Computed values

Crystal  Symmetry  System  Method  Remark  Result
ferroelectric lithium tantalate  R3c  N in an interstitial position (Nᵢ)  DD-RSH-CAM  a lower state may be missing; a further charge may be stable; this method missed its lab check  highest stable charge 3 e; lowest stable charge -3 e
rhombohedral antimony telluride  R3̄m  Fe on the Sb site (FeSb)  DD-RSH-CAM  a further charge may be stable; this method missed its lab check  highest stable charge 0.00 e; lowest stable charge -1 e
alpha-alumina  -  Cu in an interstitial position (Cuᵢ)  HSE  a further charge may be stable; a lower state may be missing; the carriers may be the host's own; this method missed its lab check  highest stable charge 3 e
t-zirconia  -  Hf on the Zr site (HfZr)  DD-RSH-CAM  the carriers may be the host's own; a charge may not be stable  highest stable charge 2 e
4H-silicon carbide  -  Gd on the Si site (GdSi), Wyckoff 2a site, 4-fold coordinated by C, mean neighbour distance 1.88 Å  DD-RSH-CAM  this method missed its lab check  highest stable charge 1 e; lowest stable charge -1 e
rhombohedral indium monoselenide  -  P on the Se site (PSe), Wyckoff 3a site, 3-fold coordinated by In, mean neighbour distance 2.65 Å  HSE  not checked against measurements  highest stable charge 0.00 e; lowest stable charge -1 e
beta-gallium oxide  C2/m  Mg in an interstitial position (Mgᵢ)  HSE  a further charge may be stable; a lower state may be missing; this method missed its lab check  highest stable charge 2 e; lowest stable charge 0.00 e
α-silicon nitride  P31c  Ca on the Si site (CaSi), 6c Wyckoff site, 4 N neighbors, mean distance 1.74 Å  DD-RSH-CAM  -  highest stable charge 4 e; lowest stable charge -2 e
β-molybdenum disilicide  -  P on the Si site (PSi)  HSE  a further charge may be stable; this method missed its lab check  highest stable charge 1 e; lowest stable charge 0.00 e
HZO  Cmmm  Si on the O site (SiO), 4g site, 1 × Hf + 2 × Zr at avg. 2.10 Å  r2SCAN with HSE06 band edges  a further charge may be stable  highest stable charge 6 e; lowest stable charge -4 e
trigonal yttrium oxyfluoride  -  As on the F site (AsF)  HSE  a further charge may be stable  highest stable charge 4 e; lowest stable charge -2 e
ScAl₇N₈  Cm  P on the Sc site (PSc), atomically ordered alloy  HSE  a further charge may be stable  highest stable charge 2 e; lowest stable charge 0.00 e